Simulation summary

When HgBi2 in P6/mmm is calculated with DFT-LDA, the compression modulus is 56 GPa. When NiTiSi2 in P4/mmm, tetragonal is calculated with MACE-MPA-0 (machine-learned potential), the c44 is 69.78 GPa. When titanium trialuminide (TiAl3) in P4/mmm, tetragonal is calculated with DFT (r2SCAN) (remark: without LO-TO splitting), the top zone-centre optical mode is 299 1/cm. We ran DFT (PBE) on AlGaIn2O6 in Cm, monoclinic (-1.2% uniaxial strain along [100]) and found that its lattice parameter a is 12.18 Å, its lattice parameter b is 3.171 Å, its c-axis lattice parameter is 6.484 Å, its density ρ is 5.829 g/cc, its mean distance to the closest neighbouring atom is 1.957 Å and its shortest center-to-vertex distance in the In coordination polyhedron is 2.007 Å. When Cd2SSe in R-3m (+0.8% biaxial strain in the (0001) plane) is calculated with PBE+D3, the calculated bandgap energy is 0.00 eV. When AlIn5N6 in P-6m2 is calculated with RPBE+D3, the calculated bandgap energy is 0.00 eV. We ran SevenNet-0+D3(BJ) (machine-learned potential) on AlGaN2 in P3m1, trigonal and found that its volume per atom is 10.9 Å^3/atom. We ran DFT (PBEsol) on NiCoRuSi6 in Imm2, orthorhombic and found that its volume per atom is 13.4 Å^3/atom. When Sn2GeSi3N8 in Pm, monoclinic (-1.2% uniaxial strain along [001]) is calculated with DFT (PBE), the m_e* is 0.32 mₑ. We ran PET-OMAD-S (machine-learned potential) on WSnO5 in Pmn21, orthorhombic and found that its highest phonon frequency at q = 0 for the cell used in the calculation is 959.5 1/cm. In the lab, CdGeAs2 (phase not stated) shows a band gap of 0.53 eV (crystalline state, from electrical measurements). We ran DFT (PBEsol) on cadmium germanium arsenide (CdGeAs2) in Fdd2, orthorhombic and found that its calculated bandgap energy is 0.00 eV. When Al5InN6 in Cm, monoclinic is calculated with DFT (r2SCAN), the shortest center-to-vertex distance in the In coordination polyhedron is 2.089 Å and the maximum distance from In to its first-shell neighbors is 2.123 Å. We ran DFT (PBE) on SnCu4Mg in F-43m, cubic (+1.5% uniaxial strain along [110], other dimensions held) (remark: doubtful) and found that its near-Fermi-level density of states (DOS, window half-width ≈ 0.2 eV) is 0.154 states/eV per atom. Measurements on Fe (Im-3m) find a saturation moment per atom of 2.219 μB (bcc, extrapolated to 0 K). When bcc iron is calculated with MS2, the total magnetic moment per atom is 2.06 μB/atom. When a two-dimensional (2D) nanosheet of WSSe (-1% biaxial strain in its plane) is calculated with DFT (PBE) (remark: doubtful), the ionization energy is 5.79 eV. We ran DFT (PBEsol) on α-gallium(III) nitride (-2% uniaxial strain along [0001]) and found that its mean ε_trans is 0.413 %. We ran DFT-LDA on Al2GaMn2Ge in P4mm, tetragonal and found that its total magnetic moment per atom is 0.67 μB/atom. When MoWLa2N6 in Pmm2, orthorhombic (-1.2% uniaxial strain along [010]) is calculated with DFT (PBE), the volume per atom is 13.9 Å^3/atom. We ran LAK on TiSn2HfO8 in C2/m, monoclinic and found that its calculated lowest direct bandgap is 2.695 eV. We ran DFT (r2SCAN) on MgSrS2 in P4/mmm, tetragonal and found that its volume per atom is 23.3 Å^3/atom. Measurements on SnO2 (P42/mnm) find a static permittivity of 14 (cassiterite, natural mineral grains). When rutile stannic oxide in P42/mnm, tetragonal is calculated with DFT (r2SCAN), the static ε_r is 11.2. When InGaAlAs3 in Cm is calculated with PET-OMat-S+D3(BJ) (machine-learned potential), the volume per atom is 24.6 Å^3/atom. When AlIn2N3 in P3m1, trigonal (-2% biaxial strain in the (0001) plane) is calculated with AM05 (remark: doubtful: the gap is so narrow that the bands may be inverted), the m_e* is 0.06 mₑ. We ran DFT (PBEsol) on Ge3Si3N8 in C2, monoclinic (+4.5% biaxial strain in the (100) plane, other dimensions held) and found that its m_e* is 0.28 mₑ. When Zr2LaNaO6 in Imm2, orthorhombic (+1% uniaxial strain along [010]) is calculated with DFT (PBEsol), the maximum distance from Zr to its first-shell neighbors is 2.146 Å and the mean ε_trans is -0.203 %. When NaRhPtBi in F-43m is calculated with RPBE, the near-Fermi-level density of states (DOS, window half-width ≈ 0.2 eV) is 0.873 states/eV per atom and the ⟨v_F⟩ is 2.720 10⁵ m/s. We ran DFT (r2SCAN) on NbTa4P5 in P-6m2, hexagonal and found that its isotropic shear modulus μ (Hill approximation) is 127.8 GPa, its Hill-averaged Young's modulus is 317.8 GPa, its c11 is 297.6 GPa, its c12 is 124.0 GPa, its c13 is 155.3 GPa and its c33 is 438.9 GPa. We ran DFT (PBEsol) on Hf2PbBaO6 in Pmm2, orthorhombic (+0.8% uniaxial strain along [001]) (remark: doubtful) and found that its harmonic average of the effective mass of holes over crystal directions is 1.504 mₑ. We ran HSEsol on LaCN in C2/m, monoclinic and found that its calculated bandgap energy is 0.89 eV. When Ge11C in P3m1, trigonal is calculated with DFT-LDA, the ΔE_f is 0.24 eV/atom. We ran MACE-MPA-0 (machine-learned potential) on GeZrO3 in Pm-3m, cubic (on the lattice of SnZrO3) and found that its polycrystalline longitudinal sound velocity is 6.340 km/s, its isotropic aggregate V_S is 2.781 km/s and its Debye temperature (elastic) is 381.7 K. When SnTiBa2O6 in Fm-3m, cubic (+0.8% biaxial strain in the (001) plane) is calculated with PBE0, the calculated bandgap energy is 5.23 eV.